Calculated properties

r2SCAN gives In$_{3}$BP$_{2}$Sb$_{2}$ (No. 8) a density of 5.322 g/cm³, an average nearest-neighbor distance of 2.407 angstrom, an a-axis lattice constant of 13.99 angstrom, a lattice parameter b of 4.081 angstrom, a length of lattice vector c of 7.323 angstrom and a β (conventional cell) of 99.49 degrees.
HSE06 predicts that BiSbTe$_{2}$O$_{7}$ (No. 12) has a density of 6.068 g/cm³, an average nearest-neighbor distance of 1.957 angstrom, an a-axis lattice constant of 13.27 angstrom, a lattice parameter b of 7.925 angstrom, a length of lattice vector c of 8.132 angstrom and a β (conventional cell) of 116.7 degrees.
r2SCAN gives intermetallic Cr$_{5}$Mo$_{2}$ (No. 139) a density of 8.519 g/cm³, an average nearest-neighbor distance of 2.508 angstrom, an a-axis lattice constant of 2.917 angstrom, a length of lattice vector c of 20.70 angstrom and an average Mo-site bond length (13 nearest neighbors) of 2.745 angstrom.
r2SCAN+rVV10 gives ZnWSe$_{4}$ (zinc tungsten selenide) (No. 15) a density of 6.248 g/cm³, an average nearest-neighbor distance of 2.410 angstrom, an a-axis lattice constant of 7.737 angstrom, a lattice parameter b of 17.26 angstrom, a length of lattice vector c of 5.841 angstrom and a β (conventional cell) of 129.6 degrees.
r2SCAN predicts that Co$_{2}$Si$_{3}$ (cobalt silicide) (No. 164) has a density of 5.805 g/cm³, an average nearest-neighbor distance of 2.264 angstrom, an a-axis lattice constant of 3.804 angstrom, a length of lattice vector c of 4.614 angstrom and a mean radius of the first coordination shell around the silicon site of 2.473 angstrom.
PBEsol gives intermetallic VMnIrNi (No. 47) (remark: doubtful) a density of 12.32 g/cm³, an average nearest-neighbor distance of 2.559 angstrom, an a-axis lattice constant of 3.581 angstrom, a lattice parameter b of 3.656 angstrom, a length of lattice vector c of 3.674 angstrom and an average Ni-site bond length (12 nearest neighbors) of 2.572 angstrom.
HSE06 predicts that Na$_{2}$TeCl$_{4}$Br$_{2}$ (No. 139) has a density of 2.918 g/cm³, an average nearest-neighbor distance of 2.784 angstrom, an a-axis lattice constant of 7.097 angstrom, a length of lattice vector c of 10.74 angstrom and an average Na-site bond length (12 nearest neighbors) of 3.632 angstrom.
HSE06 predicts that Li$_{8}$ZrSnO$_{8}$ (lithium zirconium tin oxide) (No. 38) has a density of 3.445 g/cm³, an average nearest-neighbor distance of 1.947 angstrom, an a-axis lattice constant of 6.376 angstrom, a lattice parameter b of 8.152 angstrom, a length of lattice vector c of 7.296 angstrom and an average Zr-site bond length (4 nearest neighbors) of 1.971 angstrom.
r2SCAN predicts that Hf$_{7}$P$_{3}$ (hafnium phosphide) (No. 186) has a density of 12.01 g/cm³, an average nearest-neighbor distance of 2.608 angstrom, an a-axis lattice constant of 9.004 angstrom, a length of lattice vector c of 5.288 angstrom and a mean radius of the first coordination shell around the hafnium site of 2.632 angstrom.
r2SCAN gives Au4Ga (I-42m) a density of 15.07 g/cm³, an average nearest-neighbor distance of 2.577 angstrom, an a-axis lattice constant of 5.859 angstrom and an average Ga-site bond length (8 nearest neighbors) of 2.582 angstrom.
PBEsol gives Ni4SnSi3 (Cmm2) a density of 7.210 g/cm³, an average nearest-neighbor distance of 2.357 angstrom, an a-axis lattice constant of 6.168 angstrom, a lattice parameter b of 6.726 angstrom, a length of lattice vector c of 4.860 angstrom and an average Sn-site bond length (10 nearest neighbors) of 2.592 angstrom.
PBEsol gives ZnSnSe (zinc tin selenide) (No. 160) a density of 5.364 g/cm³, an average nearest-neighbor distance of 2.582 angstrom, an a-axis lattice constant of 3.654 angstrom, a length of lattice vector c of 21.12 angstrom and an average Zn-site bond length (8 nearest neighbors) of 3.403 angstrom.
PBEsol predicts that intermetallic MnPt$_{5}$Zn$_{4}$ (No. 123) has a density of 15.26 g/cm³, an average nearest-neighbor distance of 2.656 angstrom, an a-axis lattice constant of 2.843 angstrom, a length of lattice vector c of 17.40 angstrom and an average Mn-site bond length (12 nearest neighbors) of 2.730 angstrom.
r2SCAN+rVV10 predicts that CSe$_{2}$ (No. 136) (started as P42/mnm) has a density of 3.151 g/cm³, an average nearest-neighbor distance of 1.691 angstrom, an a-axis lattice constant of 5.522 angstrom, a length of lattice vector c of 5.875 angstrom and a shortest C nearest-neighbor distance of 1.691 angstrom.
r2SCAN gives ordered Ta$_{0.5}$Nb$_{2.5}$Ir (No. 115) a density of 12.54 g/cm³, an average nearest-neighbor distance of 2.646 angstrom, an a-axis lattice constant of 5.139 angstrom, a length of lattice vector c of 5.165 angstrom and an average Ta-site bond length (14 nearest neighbors) of 2.988 angstrom.
PBEsol gives intermetallic TiCo$_{7}$ (No. 225) (-2.25% biaxial strain in the (001) plane) a density of 9.083 g/cm³, an average nearest-neighbor distance of 2.419 angstrom, a shortest bond length from Ti to its first coordination sphere of 2.419 angstrom, a longest Ti–X distance (X = first-shell neighbor) of 2.482 angstrom and a strain perpendicular to the (001) plane of 2.724 %.
PBEsol gives intermetallic MgZrAu (No. 189) a density of 8.882 g/cm³, an average nearest-neighbor distance of 2.772 angstrom, an a-axis lattice constant of 7.337 angstrom, a length of lattice vector c of 3.759 angstrom and a mean radius of the first coordination shell around the gold site of 2.816 angstrom.
r2SCAN predicts that Y$_{2}$TiMoCSi$_{2}$ (No. 8) (Cm order with 33% unlike pairs) has a density of 5.157 g/cm³, an average nearest-neighbor distance of 2.309 angstrom, an a-axis lattice constant of 11.14 angstrom, a lattice parameter b of 11.58 angstrom, a length of lattice vector c of 7.154 angstrom and a β (conventional cell) of 125.3 degrees.
r2SCAN gives Ti$_{3}$Sb (titanium antimonide) (No. 223) (-0.8% biaxial strain in the (001) plane) a density of 6.307 g/cm³, an average nearest-neighbor distance of 2.662 angstrom, a shortest bond length from Ti to its first coordination sphere of 2.569 angstrom, a longest Ti–X distance (X = first-shell neighbor) of 3.198 angstrom and a strain perpendicular to the (001) plane of 0.576 %.
r2SCAN gives Mg$_{3}$CdPbO$_{6}$ (magnesium cadmium lead oxide) (No. 160) a density of 5.365 g/cm³, an average nearest-neighbor distance of 2.016 angstrom, an a-axis lattice constant of 3.512 angstrom, a length of lattice vector c of 42.48 angstrom and an average Pb-site bond length (5 nearest neighbors) of 2.155 angstrom.
PBEsol predicts that Ag$_{3}$BiO$_{4}$ (silver bismuth oxide) (No. 1) has a density of 8.618 g/cm³, an average nearest-neighbor distance of 2.143 angstrom, an a-axis lattice constant of 6.127 angstrom, a lattice parameter b of 6.314 angstrom and a length of lattice vector c of 6.567 angstrom.
PBEsol predicts that Ag$_{2}$SiS$_{2}$Se (No. 44) has a density of 4.911 g/cm³, an average nearest-neighbor distance of 2.274 angstrom, an a-axis lattice constant of 3.805 angstrom, a lattice parameter b of 11.56 angstrom, a length of lattice vector c of 5.948 angstrom and an average Ag-site bond length (4 nearest neighbors) of 2.522 angstrom.
PBEsol gives ordered Cd$_{0.75}$Zn$_{0.25}$Se (No. 215) a density of 5.593 g/cm³, an average nearest-neighbor distance of 2.525 angstrom, an a-axis lattice constant of 5.975 angstrom and an average Se-site bond length (4 nearest neighbors) of 2.589 angstrom.
r2SCAN predicts that NaGaTe2 (R-3m) has a density of 5.239 g/cm³, an average nearest-neighbor distance of 2.945 angstrom, an a-axis lattice constant of 4.100 angstrom, a length of lattice vector c of 22.73 angstrom and an average Ga-site bond length (6 nearest neighbors) of 2.849 angstrom.